First-principles data

Compound & Case & Method & Remark & Outward kinetic energy left to the SiF once it has escaped (estimated after a recoil of 8.119 eV) [eV] & Outward kinetic energy left to the SiF once it has escaped (estimated after a recoil of 9.1 eV) [eV] \\
\hline
Si(111), with one H on each top Si atom, then modified (H replaced by F: 0.9 per nm²) & recoil ejection of SiF from the surface, kick along the outward normal to the group SiF as a whole, which has 3 Si-Si bonds to the surface and whose Si lies 1.63 Å below the highest atom, 1.15 nm² cell at 0 K & r2SCAN molecular dynamics & not checked against measurements & 0.44 & 1.52 \\